DFT results

alpha-quartz silicon(IV) oxide, S-vacancy pair (S_O–V_O), total spin moment of 0 μB in the 0 charge state and 1 μB in the -1 charge state
functional: hybrid DFT (HSE06)
remark: the same atoms are lower as another defect
mass-weighted structural difference ΔQ = (Σ m_i ΔR_i²)^½ between charge states 0 and -1: 4.33 amu^½ Å
max. atomic displacement, 0/-1: 0.42 Å

one Co atom on free-standing pristine monolayer GaS
functional: RPBE on r2SCAN+rVV10 geometries
remark: the same calculation in r2SCAN+rVV10 missed its lab check
binding strength at the deepest site, measured from the isolated atom (positive if bound): 2.93 eV
transition-state energy for penetration relative to the free atom: -1.06 eV

dissociation of gas-phase SbHCl⁺ into SbH⁺ and Cl
functional: ωB97M-V//ωB97X-D3(BJ)
remark: not checked against measurements
0 K dissociation energy: 3.27 eV

perovskite SrHfO3 supercell of 8 formula units with 1 Hf replaced by Al and another 1 by Ta, zero-stress geometry in P-1, lowest-energy atomic arrangement found, axes chosen so that a_pc ≤ b_pc ≤ c_pc
functional: DFT-PBEsol
remark: the same calculation in PBEsol on the r2SCAN+rVV10 structure missed its lab check
ε_∞ along a: 4.46
optical dielectric constant along the b axis: 4.46
clamped-ion dielectric constant in the c direction: 4.47

an isolated pair of neutral Na and Pt atoms, lowest electronic state found, relative to the separate atoms
functional: scalar-relativistic CCSD(T)
remark: not checked against measurements; lacks spin-orbit coupling, which matters here
potential energy of interaction with the atoms 0.9 Å apart: 159.2 eV
potential energy of interaction with the atoms 1 Å apart: 100.2 eV
potential energy of interaction with the atoms 1.1 Å apart: 63.28 eV
potential energy of interaction with the atoms 1.2 Å apart: 40.18 eV
potential energy of interaction with the atoms 1.3 Å apart: 25.01 eV
potential energy of interaction with the atoms 1.4 Å apart: 15.45 eV

TiO2 in its rutile form, (100) film strained 25% of the way to the lattice of IrO2, space group P42/mnm, the ideal rutile cell's axes, single domain at 0 K and fixed strain
functional: DFT (LDA)
remark: the same calculation in r2SCAN+rVV10 missed its lab check; functionals disagree on whether it's polar; undoped rutile TiO2 comes out much too soft
large-signal out-of-plane permittivity over ±1 MV/cm: 219
out-of-plane induced polarization at 1 MV/cm: 19.34 μC cm⁻²
stored energy density U (E = 1 MV/cm, out of plane): 8.38 J/cm³

surface reaction RhH(PF3)3_ads → RhH(PF3)2_ads + PF3_ads at the Al/Rh-terminated (110) surface of RhAl
functional: optB88-vdW//rev-vdW-DF2
remark: the same calculation in rev-vdW-DF2 missed its lab check
reaction barrier measured from the adsorbed reactant: 0.71 eV

bare Cu(111), reaction [C2H3O2]* + HfCp2Cl2 → Cl* + [C2H3O2]Hf(C5H5)2Cl* (HfCp2Cl2 = dichlorobis(cyclopentadienyl)hafnium) at a full inhibitor layer of acetic acid (bound by AcOH → C2H3O2* + ½ H2; 6.7 per nm²), 1.48 nm² cell
functional: optB88-vdW//r2SCAN+rVV10
remark: not checked against measurements; a surface atom is drawn up, over an unknown barrier
ΔE_rxn (separated reactants → adsorbed products): 0.29 eV

clean Si0.75Ge0.25(001)-2×1, band of the antisymmetric Si-H stretch of SiH3 bonded to Si (one mode per cell) at the reacting site after the step SiH4(g) → SiH3* + H* (at the two atoms of one dimer (bare Si and bare Si)), computational cell 2.4 nm² in area
functional: rev-vdW-DF2
remark: not checked against measurements; the product may have lower forms
infrared band strength per cell for out-of-plane polarisation: 0.6 km/mol

amorphous In2O3, In atom (bonded to 5 O; 3.82 Å from the defect) at an O vacancy holding one H (charge +1; as H on metal; the missing O was bonded to 3 In; nearest metals In at 2.2 Å, In at 2.2 Å, In at 2.3 Å, In at 3.8 Å and In at 3.8 Å)
functional: DFT (r2SCAN)
remark: not checked against measurements; a learned potential made the glass; without the cell's charged background, about 0.2 eV higher per unit of positive charge; with the core hole its sign may differ
In 1s binding energy shift without final-state effects, relative to the In average in the defect-free film: 0.17 eV
initial-state contribution to the In 1s binding energy shift, referenced to the same atom with no defect present: 0.07 eV

gas-phase dissociation n-C3F7 → CF3CF2CF + F, parent molecule: heptafluoropropyl radical
functional: PBE0-D3(BJ)//ωB97X-D3(BJ)
remark: not checked against measurements
BDE(0 K): 5.02 eV

amorphous oxide of In and Zn in the atomic ratio 1:2, Zn atom (bonded to 4 O; 3.19 Å from the defect) at interstitial H (charge +1; as a hydroxyl; nearest metals Zn at 2.5 Å, In at 2.5 Å, In at 2.7 Å, In at 2.7 Å and In at 2.8 Å)
functional: HSE06 on r2SCAN geometries
remark: such values missed their lab check; a learned potential made the glass
⁶⁷Zn quadrupole coupling constant (C_Q): 36.3 MHz

gas-phase reaction AlH2(NEt2) → AlH3 + EtN=CHMe
functional: transition-state theory on ωB97M-V//PBE0-D3(BJ)
remark: not checked against measurements; the saddle lies below the separated products
log10 of the high-pressure-limit unimolecular rate constant k∞ in s⁻¹ at 200 °C: -2.3
log10 of the high-pressure-limit unimolecular rate constant k∞ in s⁻¹ at 300 °C: 0.5
log10 of the high-pressure-limit unimolecular rate constant k∞ in s⁻¹ at 400 °C: 2.4

(111)-oriented TiN with O on every N site of the next growth layer and H attached to one of every three such O atoms, C atom (in C3H9Si; bonded to 3 H and Si; one of 3 alike) of the adsorbed product of the step O-H* + SiMe3(NMe2) → O-SiMe3* + HNMe2, surface concentration Γ = 1.08 nm⁻²
functional: PBEsol ΔSCF on r2SCAN+rVV10 geometries
remark: not checked against measurements; an idealized termination; the product may have lower forms; the hole is probably overscreened in this small cell
C 1s core-level shift vs. C bound to 3 H and Si in gas-phase DMATMS after adding the work function of the adsorbate-free surface: -1.78 eV

gas-phase reaction CoCp(CO)(PH3) → CoCp(CO) + PH3
functional: a collision-limit estimate on PBE0-D3(BJ)
remark: not checked against measurements
common logarithm of an upper bound on the high-pressure-limit rate constant in s⁻¹ at 200 °C: 9.5
common logarithm of an upper bound on the high-pressure-limit rate constant in s⁻¹ at 300 °C: 11.1
common logarithm of an upper bound on the high-pressure-limit rate constant in s⁻¹ at 400 °C: 12.2

homogeneous gas reaction Al(CH3)2Cl + SiCl2 → Al(SiCl3)(CH3)2 (bond insertion)
functional: ωB97X-D3(BJ)
ΔS_r(T = 298 K, P = 1 bar): -166.0 J/(mol K)
reaction zero-point energy change ΔE_ZPE: 5.0 kJ mol⁻¹